Calculated properties

Within r2SCAN+rVV10, the (11-20) surface of RbCoBiCl6 (P312) (10.0 Å film) is found to have an electron affinity (EA) of 4.9 eV.
Within vdW-DF2, a neutral Zr vacancy (site 1 of 2) in Zr4SnC2Sb (P-6m2) (32-atom cell, from the pure elements) (remark: doubtful: it includes the strain energy of another functional's geometry) is found to have an E_form of 2.5 eV.
Within DFT (r2SCAN), Sr2Pt3AgSb4 (C222) is found to have a unit-cell edge length a of 6.619 Å, a b-axis length of 6.625 Å and a unit-cell parameter c of 10.89 Å.
Vanadium on the Zr site (site 2 of 2) in Zr3Ni4Bi2Sb2 (Fmm2) (1 in 9) was studied in DFT (r2SCAN), where its total spin magnetic moment of the cell equals 1 μB and its largest on-site spin moment equals 1.493 μB.
Within DFT (r2SCAN), Pt5In2 (Cccm) is found to have a near-Fermi-level density of states (DOS, window half-width ≈ 0.4 eV) of 0.476 states/eV per atom.
A 2D slab of TaW2S4Se2 (Cm) (1 layer) was studied in rVV10, where its formation energy equals -0.7 eV/atom.
Y2ZrPd9 (P4/mmm) was studied in mTASK, where its near-Fermi-level density of states (DOS, window half-width ≈ 0.4 eV) equals 0.291 states/eV per atom.
Within SCAN, Ba2LiAg3In4 (P-4m2) (remark: doubtful: it includes the strain energy of another functional's geometry) is found to have a formation energy of -0.4 eV/atom.
A neutral Mo-on-W antisite (MoW) in W2MoReS8 (Imm2) (24-atom cell, from the pure elements) was studied in PET-OMat-S (machine-learned potential) (remark: doubtful: it includes the strain energy of another functional's geometry), where its E_form equals -0.2 eV.
A neutral Ta-on-Ti antisite (TaTi) in Ta3Ti2C5 (R-3m) (40-atom cell) was studied in DFT (r2SCAN), where its average outward breathing displacement of the defect's nearest neighbours equals 0.010 Å and its maximum change in position of a host atom equals 0.025 Å.
The (010) surface of PdAuBi4 (P21/c) (6.8 Å film) was studied in DFT (r2SCAN) (remark: doubtful), where its near-Fermi-level density of states (DOS, window half-width ≈ 0.2 eV) equals 0.543 states/eV per atom.
The (100) surface of Co3Al2B2 (Cmmm) (7.3 Å film) was studied in DFT (PBEsol), where its near-Fermi-level density of states (DOS, window half-width ≈ 0.2 eV) equals 0.723 states/eV per atom, its spin polarisation in the vicinity of the Fermi level equals -16.13 % and its largest on-site spin moment equals 1.124 μB.
Within DFT (PBEsol), Zn on the Ni site (ZnNi) (site 1 of 6) in Co5Pt3Ni6 (P3m1) (5.56% Zn) is found to have a near-Fermi-level density of states (DOS, window half-width ≈ 0.4 eV) of 1.188 states/eV per atom, a spin polarisation in the vicinity of the Fermi level of -61.26 %, a total spin magnetic moment of the cell of 38.66 μB and a largest on-site spin moment of 1.853 μB.
FePt4 (I4/m) was studied in DFT (r2SCAN), where its net magnetization equals 1.0 μB per atom.
The (100) surface of BaCaCdAs2 (Cmc21) (4.4 Å film) was studied in r2SCAN+rVV10, where its calculated energy band gap equals 0.9 eV.
The (10-10) surface of Nb2Co3Sn (P63/mmc) (4.3 Å film) was studied in hybrid DFT (HSE06) (remark: doubtful: it includes the strain energy of another functional's geometry), where its surface energy σ equals 1.4 J/m2.